First-principles data

Task: estimate the HSE06-D3(BJ)//r2SCAN+rVV10 result for the etch reaction MgCl2(s) + 2 Htfac(g) → Mg(tfac)2(g) + 2 HCl(g) (tfac = trifluoroacetylacetonate) of bulk MgCl2 crystal [R-3m] (remark: only r2SCAN+rVV10 has a lab check's verdict).
Answer: total reaction energy per atom removed 1.57 eV